First-principles data

Sr2Pt4Zn3In intermetallic [P-4m2, #115], substitutional tin on the indium site (Sn_{In}), 1 in every 4 substituted / PET-OMAD-S (machine-learned potential) / substitution energy: -0.20 eV
magnesium scandium bismuth oxide Mg2ScBiO6 [R3, #146], substitutional tin on the bismuth site (Sn_{Bi}), 1 in every 4 substituted / r2SCAN+D3(BJ) / substitution energy: -0.61 eV
zirconium ruthenium telluride Zr6RuTe2 [P31m, #157], substitutional bromine on the tellurium site (Br_{Te}), 1 in every 6 substituted / DFT (PBEsol) / substitution energy: 1.30 eV
ZnN4H8Cl2 [C2/m, #12], substitutional selenium on the chlorine site (Se_{Cl}), 1 in every 6 substituted / SevenNet-l3i5 (machine-learned potential) / substitution energy: 2.24 eV
Zn3S2Se [P21, #4], substitutional aluminum on the zinc site (Al_{Zn}) (site 2 of 3), 1 in every 12 substituted / SG4 / substitution energy: 1.18 eV
WC-type RuB, substitutional vanadium on the ruthenium site, 1 in every 18 substituted / SevenNet-l3i5 (machine-learned potential) / substitution energy: 0.47 eV
scandium indium nitride ScIn7N8 [C2/m, #12], substitutional oxygen on the nitrogen site (O_{N}) (site 1 of 4), 1 in every 16 substituted / hybrid DFT (HSE06) (remark: doubtful: it includes the strain energy of another functional's geometry) / substitution energy: -2.08 eV
AlGa7N6P2 [Cm, #8], substitutional sulfur on the phosphorus site (S_{P}) (next to 1 Al and 3 Ga), 1 in every 4 substituted / DFT (r2SCAN) / substitution energy: 0.01 eV
indium gallium arsenide InGaAs2 [I-42m, #121], substitutional tin on the indium site (Sn_{In}) (site 1 of 2), 1 in every 8 substituted / r2SCAN+D3(BJ)-ATM (remark: doubtful: it includes the strain energy of another functional's geometry) / substitution energy: 1.18 eV
Mg3Zr2Ga3 [Pmmm], Li substituting for Mg (site 1 of 3), 1 in 12 / DFT (r2SCAN) / substitution energy: -0.04 eV
MgTiCu4In2 intermetallic [P4/mmm, #123], substitutional platinum on the copper site (Pt_{Cu}), 1 in every 16 substituted / r2SCAN+SOC (remark: doubtful: it includes the strain energy of another functional's geometry) / substitution energy: -1.34 eV
Zn3Se2Te [Imm2, #44], substitutional iodine on the selenium site (I_{Se}), 1 in every 10 substituted / DFT (LDA) (remark: doubtful: it includes the strain energy of another functional's geometry) / substitution energy: 1.54 eV